Computed values

DD-RSH-CAM with spin-orbit coupling run on tetragonal ZrTaIr2SnSb in P-4m2, tetragonal finished: calculated energy band gap = 1.09 eV
GGA-PBEsol run on Dy5Si3O12N in P63/m finished: E_form = -3.20 eV/atom